Crystal & Symmetry & Case & Functional & Conduction band minimum below the vacuum level [eV] \\
\hline
tetragonal beryllium diphosphide & P4$_1$2$_1$2 & (001) slab, t$_{film}$ = 8.5 Å & PBEsol & 4.3 \\
RbH2OF & Pnma & (010) surface, 6.2 Å film & r2SCAN & 0.8 \\
orthorhombic Mg$_2$Zn$_3$SSe$_4$ & Imm2 & (010) slab, t$_{film}$ = 8.1 Å & HSE06 & 3.4 \\
CdSnO3 & R3c & (11-20) surface, 8.3 Å film & r2SCAN+D3(BJ)-ATM & 5.4 \\
tetragonal Al$_2$SbBi & I$\bar{4}$2d & (110) slab, t$_{film}$ = 8.8 Å & PBEsol & 4.1 \\
tetragonal AgPbSeF & P4/nmm & (100) slab, t$_{film}$ = 12.3 Å & r2SCAN+SOC & 3.5 \\
rhombohedral SrTl$_2$O$_2$ & R$\bar{3}$m & ultrathin sheet, 2 layers thick & r2SCAN+D3(BJ) & 2.9 \\
rhombohedral Li$_3$CuCl$_4$ & R3m & (11$\bar{2}$0) slab, t$_{film}$ = 3.8 Å & PBEsol & 2.4 \\